{"formula": "AlLiO6Si2", "sg": "C2/c", "case": "temperature: 300", "xc": "Boltzmann equation in PET-MAD, on a structure that the potential relaxed and DFT didn't", "MLIP-BTE ratio of four-phonon to total scattering for heat-conducting modes at T = 300 K [%]": 11.7, "MFP below which phonons contribute 50% of κ_lat at 300 K (ML potential, BTE) [nm]": 8.1, "phonon thermal conductivity along a at 300 K from the BTE with MLIP force constants [W m⁻¹ K⁻¹]": 3.83, "MLIP-based phonon thermal conductivity in the b direction at 300 K from Boltzmann transport theory [W m⁻¹ K⁻¹]": 4.20, "lattice thermal conductivity along the c axis at 300 K (BTE, MLIP) [W m⁻¹ K⁻¹]": 6.90, "measured": "thermal conductivity 5.65 W/(m K) (spodumene, 298 K, natural)"}
{"formula": "FeOOs2Ti5", "sg": "P4/mmm", "case": "compare: mixture", "xc": "BEEF-vdW against the same mixture relaxed again", "ΔE vs. competing-phase mixture (BEEF-vdW) [meV atom⁻¹]": 26}